First-principles data

With r²SCAN, we obtain for an O atom (bonded to 2 Ga and 1 Zn; 2.86 Å from the defect) at an O vacancy holding one H (charge +1; as H on metal; the missing O was bonded to 1 In, 1 Ga and 1 Zn; nearest metals Ga at 1.8 Å, Zn at 2.1 Å, In at 2.4 Å, Zn at 3.0 Å and Ga at 3.5 Å) in amorphous InGaZnO4 (remark: not checked against measurements; a learned potential made the glass; includes a lasting rearrangement of the glass; without the cell's charged background, about 0.2 eV higher per unit of positive charge; with the core hole its sign may differ) an O 1s binding energy shift without final-state effects, relative to the O average in the defect-free film of 0.13 eV and an O 1s BE shift (initial state only, same atom, defective minus pristine) of 0.13 eV.